Computed values

Calculations on an O atom (bonded to 3 Ga; to 3 Ga and 1 Zn without the defect; 3.30 Å from the defect) at an O vacancy holding two H (charge 0; as two H on metals; the missing O was bonded to 1 In, 1 Ga and 1 Zn; nearest metals Zn at 2.6 Å, In at 2.6 Å, Ga at 2.7 Å, Zn at 2.9 Å and Zn at 3.2 Å) in amorphous InGaZnO4 with a low mass density of 5.53 g cm⁻³ with r2SCAN (remark: such values missed their lab check; a learned potential made the glass) yield an oxygen-17 quadrupolar coupling C_Q of 4.43 MHz and an EFG asymmetry parameter η of 0.13.